Computed values

- CuP3Si2 (No. 9): derived from a calculation of effective masses (r2SCAN on HSE06+D3's structure, without spin-orbit coupling) contrast between the electrons' and the holes' directions in r2SCAN 14.3
- CdP2Sn chalcopyrite: derived from a calculation of effective masses (r2SCAN on HSE06+D3's structure, without spin-orbit coupling) contrast between the electrons' and the holes' directions in r2SCAN 1.3
- ordered TeBr0.5Cl0.5 (No. 12): derived from a calculation of effective masses (r2SCAN on HSE06+D3's structure, without spin-orbit coupling) contrast between the electrons' and the holes' directions in r2SCAN 12.3